Simulation summary

Q: What does r²SCAN ΔSCF on r²SCAN+rVV10 geometries give for a Br atom (in Br2Si; bonded to Si, and to Ti of the surface; one of 2 alike) of reacted SiBr4 (split into Br2Si (on Si and Ti) and 2 × Br (on Ti)) on bare C54-TiSi2(001) (coverage 0.64 per nm²) (remark: its lab check passed, but had no case like this; the thin slab distorts; the surface is metastable, as it has a lower form; other products may be lower)?
A: The Br 3d5/2 BE (vs. EF, one-point calibration to experiment) is 69.52 eV.

Task: estimate the HSE06 ΔSCF on r²SCAN+rVV10 geometries result for a Br atom (bonded to Hf of the surface) of reacted HBr (split into Br (on Hf) and H (on O)) on bare amorphous HfO2 (coverage 0.84 per nm²) (remark: its lab check passed, but had no case like this; one small patch, and a learned potential made the glass; other products may be lower).
Answer: Br 3d5/2 core ionization energy (relative to the vacuum level of the surface with no adsorbate, calibrated using one experimental peak) 73.89 eV

Task: estimate the r²SCAN ΔSCF on r²SCAN+rVV10 geometries result for a Br atom (in Br3Ti; bonded to Ti, and to Ir of the surface; one of 2 alike) of reacted TiBr4 (split into Br3Ti (on Ir and O) and Br (on Ir)) on Ir(111) with a quarter monolayer of O adsorbed at fcc hollows in a (2×2) pattern (coverage 0.98 per nm²) (remark: its lab check passed, but had no case like this; other products may be lower).
Answer: Br 3d5/2 BE (vs. EF, one-point calibration to experiment) 68.14 eV